When gallium oxide (Ga₂O₃) (space group R3m, #160) is calculated with hybrid DFT (HSE06), the computed largest eigenvalue gap in the neighborhood of the Fermi level is 3.730 eV and the computed gap between the highest occupied and lowest unoccupied levels is 3.730 eV. As measured, Ga2O3 (β, C2/m) has a band gap of 4.7 eV (approximate).
When Ag1 Sr2 Zn1 (space group Pm, #6) is calculated with DFT (PBEsol), the average DOS within approximately ±0.4 eV of the Fermi level is 0.715 states/eV per atom.
We ran HSE06+D3(BJ) on a neutral Cl-on-Br antisite (site 1 of 2) in InClBr2 (space group C2) (32-atom cell, from the pure elements) (remark: doubtful: it includes the strain energy of another functional's geometry) and found that its E_form is -0.18 eV.
We ran PET-OMat-S (machine-learned potential) on a neutral Hg vacancy (site 3 of 3) in Hg3Zn2SeTe4 (space group Imm2) (30-atom cell, from the pure elements) and found that its E_form is 1.24 eV.
We ran PET-MAD-S 1.6 (machine-learned potential) on a vanadium atom occupying a Ti lattice site in Mg1 Nb1 Ti2 (space group P4/mmm, #123) (site fraction 1/16) (remark: doubtful: it relaxed to a cell whose proportions differ from the given one's by over 8%) and found that its substitutional energy is 0.26 eV.
When V3Cu (space group Cmmm) is calculated with DFT (r2SCAN), the average volume per atom is 12.8 Å^3/atom.
When Au_{Hg} in Cd3 Hg1 S3 Se1 (space group Cm, #8) (site fraction 1/4) is calculated with DFT (r2SCAN), the a-axis length is 15.51 angstrom, the unit-cell edge length b is 4.187 angstrom, the c-axis lattice parameter is 7.261 angstrom, the average of the 4 shortest interatomic distances from the doping site is 2.515 angstrom and the volumetric strain based on volume per atom is -0.960 %.
We ran MACE-MPA-0 (machine-learned potential) on neutral Al_{Lu} in Al1 Lu3 O6 (space group R3̄, #148) (40-atom supercell, elemental reference states) and found that its E_form is 2.94 eV.
We ran DFT (r2SCAN) on a (112̄0)-oriented surface of Co4 Ir3 (space group R3m, #160) (3.9 Å thick film) and found that its net magnetization is 1.15 μB/atom.
When a (100)-oriented surface of Ba1 Co1 Fe1 P2 (space group I4̄m2, #119) (3.7 Å thick film) is calculated with hybrid DFT (HSE06), the net magnetization is 1.00 μB/atom.
We ran MS-B86bl on neutral V_{Y} in yttrium fluoroselenide (YSeF) (space group P4/nmm, #129) (24-atom supercell, elemental reference states) (remark: doubtful: it includes the strain energy of another functional's geometry) and found that its E_form is 7.82 eV.
We ran MACE-MPA-0 (machine-learned potential) on As1 Mg1 P1 Pd5 Y1 (space group P4mm, #99) and found that its formation energy is -0.79 eV/atom.